vdW-DF2 run on MoCl5 adsorbed on the bare (111) facet of Al, adsorbed without dissociation, 0.91/nm² (remark: the slab relaxes otherwise than in r2SCAN+rVV10) finished: shortest Cl-Al bond length between adsorbate and surface = 2.29 Å